DFT results

MnPd₁₀ in No. 12
functional: r²SCAN
cell volume per atom: 15 Å³/atom

MgPd₂Cu₂ in No. 12
functional: r²SCAN
bulk resistivity times mean free path along the axis where the product is largest: 10.3 ×10⁻¹⁶ Ω m²

RbIrCdH₆ in No. 149
functional: r²SCAN
in-plane (ab) hole effective mass: 1.5 m₀
m_h* along c: 5.4 m₀

ScPtGaGe in No. 12
functional: r²SCAN
volume-normalized absorption cross section of a small nanosphere in water (400–700 nm): 12 μm²/μm³
volume-normalized absorption cross section of a small nanosphere in water (700–1350 nm): 4.3 μm²/μm³